Simulation summary

TASK predicts that an O vacancy near the interface of a-HfO₂ on ML WS₂ (distance to interface 2 = 4.3 Å, in a-HfO₂, Hf coordination number 4) (remark: one site in one model; shallow levels aren't counted; includes a wider rearrangement of the stack; a lower structure may be missing) has an energetically favored charge state across the whole bandgap of monolayer (ML) WS₂ of 2 e.